First-principles data

We ran GGA-PBEsol on TaRh3 (P63/mmc) and found that its E_f is -0.60 eV/atom.
When rhombohedral Zn2SrTeO6 (R-3, no. 148) is calculated with GGA-PBEsol (remark: without LO-TO splitting), the ω_max(Γ) is 660 cm⁻¹.